Computed values

Compound  Symmetry  System  Theory  Remark  Electron affinity χ [eV]
Sr₂SnO₂S₂  C2/m, monoclinic  (010)-oriented surface, thickness t = 3.8 Å  HSE  -  3.01
Si₇C  I4̄2m, tetragonal  (100)-oriented surface, thickness t = 7.8 Å  TASK  -  4.70
Pb₅SSe₃Te  Cm, monoclinic  (010)-oriented surface, thickness t = 4.3 Å  HISS  -  3.09
NaBGeO₄  I4̄, tetragonal  (100)-oriented surface, thickness t = 12.1 Å  mBEEF  -  4.22
GeSi3  Pmmn  (100) surface, 5.8 Å film, hydrogen-capped  HSE  -  3.02
KLiPdCl6  P312  (11-20) surface, 9.4 Å film  GGA-PBEsol  -  6.67
Rb₅H₃Cl₂  C2/m, monoclinic  (010)-oriented surface, thickness t = 6.5 Å  HSE12s  doubtful: the cells may differ in a second way, such as a distortion that only some of them made, so their differences needn't come from the stated change  0.68
ordered HfSe₁.₂Te₀.₈  Cm, monoclinic  two-dimensional (2D) nanosheet, N = 2 layers  HSE06+D3(BJ)  doubtful: this k-mesh is coarse for a metal  4.78
BaSF  C2/m  (100) surface, 11.7 Å film  HSE12s  -  0.98
ordered PtS₁.₅Se₀.₅  P2₁/m, monoclinic  two-dimensional (2D) nanosheet, layer number N = 1  r2SCAN+D3(BJ)  -  4.53
RuI3  -  sheet  HSE  doubtful  5.00
NiTaO₄  I4₁md, tetragonal  (110)-oriented surface, thickness t = 11.6 Å  PBEsol+U  -  6.92
InAl₃P₃Sb  R3m, rhombohedral  (112̄0)-oriented surface, thickness t = 10.1 Å  r²SCAN  -  4.35
ZnIn2GeN4  I-42m  (100) surface, 9.5 Å film  HSE  -  5.97
Sc₂S₃  C2/c, monoclinic  (010)-oriented surface, thickness t = 21.7 Å  GGA-PBEsol  -  4.56
orthorhombic LuFeO3  Pnma  (100) surface, 8.3 Å film  r2SCAN+rVV10  -  4.46